First-principles data

We ran PBEsol (partly with r2SCAN force constants) + T-matrix on As on O's site in ZnInGaO4 in R3m (ordered model, (1 Ga + 3 Zn)-coordinated O site, charge -1) (remark: not checked against measurements; the defect's scattering is probably a little low; a charged defect's resonance can depend on the cell's size; the change in the bonds probably reaches beyond the atoms calculated; the real, disordered material conducts heat much less well) and found that its lowest resonant phonon-scattering frequency (sharp or broad, from the scattering phase shifts) is 1.9 THz.

We ran r2SCAN + T-matrix on lithium incorporated on the silicon sublattice in 4H-SiC in P63mc, hexagonal (4H polytype, quasi-cubic (k) Si site, neutral, 3 unpaired electrons) (remark: not checked against measurements; leaves out scattering by the defect's spin or reorientation; the change in the bonds probably reaches beyond the atoms calculated) and found that its lowest resonant phonon-scattering frequency (sharp or broad, from the scattering phase shifts) is 6.9 THz.